Simulation summary

the second intermediate in the aqueous cleavage of the Si-Si bond of SiH2-SiH2 in the ring SiH2(SiH2)3 (a cluster model of amorphous silicon) by HF (3 further explicit waters, etchant at 1 mol/L, associative path; at this point: with the bond broken and a new group on the center) was studied in B3LYP-D4/C-PCM, where its Si–Si distance to the leaving group equals 4.265 angstrom, its d(Si–F) of the new bond equals 1.654 angstrom and its angle θ between the newly formed bond and the bond to the leaving group (LG) equals 76 degrees. Within r2SCAN+rVV10//rev-vdW-DF2, the reaction SiH3Cl* → SiH3* + Cl* on Ni/Si-terminated NiSi(111) precovered with 2.6 Si per nm² (1.16 nm² cell) (remark: not checked against measurements) is found to have an energy change of the surface reaction, each species adsorbed on its own of -0.91 eV. Within r2SCAN+rVV10, a rearranged form of amorphous SiO2 with OH, after adsorbing 0.7 HCl per nm² (1.45 nm² cell) (remark: one patch of a glass that a learned potential made) is found to have an E$_{vac}$(modified) − E$_{vac}$(unmodified), each relative to the potential deep in the slab of 0.28 eV. the gas-phase reaction Ge(OEt)2 → GeH(OEt) + MeCHO was studied in transition-state theory on PBE0-D3(BJ)//ωB97M-V (remark: not checked against measurements; the saddle lies below the separated products), where its common logarithm of the unimolecular rate coefficient in the high-pressure limit (s⁻¹), 200 °C equals -2.2, its common logarithm of the unimolecular rate coefficient in the high-pressure limit (s⁻¹), 300 °C equals 0.5 and its common logarithm of the unimolecular rate coefficient in the high-pressure limit (s⁻¹), 400 °C equals 2.5. A C atom (bonded to 4 Si at 1.88 Å; 6.4 Å into the 4H-SiC from the interface at the Si face (0001) of 4H-SiC) in a stack of SiO$_2$ on polar 4H-SiC surfaces was studied in r2SCAN ΔSCF on HSE06 geometries (remark: atoms' shifts narrowly missed their lab check; one small model of the interface), where its C 1s chemical shift from the average binding energy in the bulk-like region of the 4H-SiC equals -0.03 eV. Within PBE0-D3(BJ)//ωB97X-D3(BJ), the gas-phase reaction e + WFCl$_3$ → WFCl$_2$ + Cl⁺ + 2e (remark: not checked against measurements) is found to have a reaction threshold energy from thermochemistry at 0 K of 16.77 eV. Within optB88-vdW//rev-vdW-DF2, SiH$_4$* on Si-terminated Mo$_5$Si$_3$(110) (remark: the same calculation in rev-vdW-DF2 missed its lab check on binding energies; some starts fell apart, so it may be short-lived) is found to have a Gibbs adsorption energy within the harmonic approximation at 200 °C and 10 Pa of 0.13 eV, a Gibbs adsorption energy within the harmonic approximation at 300 °C and 10 Pa of 0.37 eV and a Gibbs adsorption energy within the harmonic approximation at 400 °C and 10 Pa of 0.60 eV. Within rev-vdW-DF2//r2SCAN+rVV10, the reaction BuSH → C4H9S* + H* (by C-H scission; BuSH = butanethiol) on bare (0001) face of ruthenium (cell footprint 1.01 nm²) (remark: r2SCAN+rVV10 missed its lab check on barriers) is found to have a ΔE‡ (from the adsorbed state) of 0.50 eV and an energy of the transition state with respect to the separated reactants of -1.27 eV.